DFT results

Q: What does AM05 give for Ba3Mg3In2Ga (P-62m) (+3% biaxial strain in the (11-20) plane)?
A: The density of states within about 0.2 eV of the Fermi level is 0.926 states/eV per atom.

Task: estimate the PBEsol+DMFT result for ClCuI (P-1, #2) (+0.75% uniaxial strain along [100]).
Answer: largest lasting moment of a d shell in the paramagnet 0.014 μB, largest instantaneous moment of a d shell 0.303 μB and mass enhancement of the quasiparticles 1.003

Measurements on unstrained BiFeO3 (R3c) find an ordered moment of 3.75 μB (for Fe).
Q: What does optB88-vdW give for BiFeO3 (P4mm) (+3% uniaxial strain along [100], other dimensions held)?
A: The largest spin moment on one atom is 3.707 μB.

Q: What does hybrid DFT (HSE06) give for BeHg4Se5 (I-4, #82) (-1.6% biaxial strain in the (100) plane)?
A: The calculated smallest direct gap is 0.574 eV.

Q: What does DFT (PBEsol) give for Ir4NiRu (Amm2, #38) (on the lattice of RuCo4Ni)?
A: The mean distance to the nearest neighbour is 2.454 Å and the mean distance from the Ir site to its 12 nearest neighbours is 2.490 Å.

Q: What does DFT (PBEsol) give for Ba2InBi5 (I4mm)?
A: The elastic constant C33 is 39.89 GPa, the elastic constant C44 is 22.53 GPa, the Poisson's ratio (Hill average) is 0.304, the longitudinal speed of sound in a polycrystal is 2.526 km/s, the transverse speed of sound in a polycrystal is 1.341 km/s and the elastic Debye temperature is 140.1 K.

Q: What does DFT (PBEsol) give for Mg4S7SeZn4 (P3m1, #156)?
A: The mean electron effective mass is 0.19 electron masses.

Q: What does PET-OMat-S (machine-learned potential) give for Au7Cu (I4/mmm, #139)?
A: The volume is 17.2 Å³ per atom.

Task: estimate the EAM (force field) result for Ag3Ti2 (I4/mmm, #139) (at 15 GPa).
Answer: volume 16.0 Å³ per atom

Q: What does DFT (PBEsol) give for Cl6KMnNa (C2, #5) (spins up-up-down)?
A: The largest spin moment on one atom is 2.672 μB and the energy relative to the parallel start is -0.603 meV per Mn atom.

Task: estimate the DFT (r2SCAN) result for Cu3Zr5 (P4/mmm, #123).
Answer: lattice constant a 3.210 Å, lattice constant c 14.59 Å, density 7.144 g/cm³ and mean distance to the nearest neighbour 2.843 Å

Task: estimate the DFT (r2SCAN) result for BaCa2Ga4 (Immm).
Answer: density of states within about 0.2 eV of the Fermi level 0.650 states/eV per atom

Task: estimate the DFT (r2SCAN) result for PNO (I212121).
Answer: mean electron effective mass 0.71 electron masses

Q: What does r2SCAN+rVV10 give for AsB2Ga2N3 (Imm2, #44)?
A: The formation energy is -0.10 eV per atom.

Q: What does DFT (PBEsol) give for Na2PbBr4 (C2/m)?
A: The formation energy is -1.35 eV per atom.

Q: What does DFT (PBEsol) give for B6Np (P4/mmm, #123)?
A: The shear modulus (Hill average) is 101.3 GPa, the Young's modulus (Hill average) is 256.3 GPa, the elastic constant C11 is 509.6 GPa, the elastic constant C12 is 22.49 GPa, the elastic constant C13 is 16.86 GPa and the elastic constant C33 is 505.6 GPa.